Computed values

At the r2SCAN meta-GGA level, Ho₃In₅ (space group No. 63) shows a Drude plasma energy ħΩ_p of 3.30 eV, a root-mean-square Fermi velocity of 4.90 ×10⁵ m/s, a bulk resistivity × electron mean free path of 23.7 ×10⁻¹⁶ Ω m², a lowest free-carrier plasma energy of 2.84 eV, a highest plasma frequency ωp in any direction of 3.56 eV and a ρ × λ (best axis) of 20.8 ×10⁻¹⁶ Ω m². According to r2SCAN meta-GGA, CaPdAl (space group No. 74) has a Drude plasma energy ħΩ_p of 5.02 eV, a root-mean-square Fermi velocity of 6.78 ×10⁵ m/s, a bulk resistivity × electron mean free path of 14.0 ×10⁻¹⁶ Ω m², a lowest free-carrier plasma energy of 4.08 eV, a highest plasma frequency ωp in any direction of 5.51 eV and a ρ × λ (best axis) of 11.8 ×10⁻¹⁶ Ω m². At the r2SCAN meta-GGA level, YAg₈In₃ (space group No. 156) shows a Drude plasma energy ħΩ_p of 3.67 eV, a root-mean-square Fermi velocity of 6.92 ×10⁵ m/s, a bulk resistivity × electron mean free path of 27.9 ×10⁻¹⁶ Ω m², a lowest free-carrier plasma energy of 3.57 eV, a highest plasma frequency ωp in any direction of 3.85 eV and a ρ × λ (best axis) of 26.8 ×10⁻¹⁶ Ω m². At the r2SCAN meta-GGA level, Y6RhPt5 (space group Immm) shows a Drude plasma energy ħΩ_p of 5.80 eV, a root-mean-square Fermi velocity of 7.55 ×10⁵ m/s, a bulk resistivity × electron mean free path of 11.4 ×10⁻¹⁶ Ω m², a lowest free-carrier plasma energy of 5.44 eV, a highest plasma frequency ωp in any direction of 6.37 eV and a ρ × λ (best axis) of 9.71 ×10⁻¹⁶ Ω m².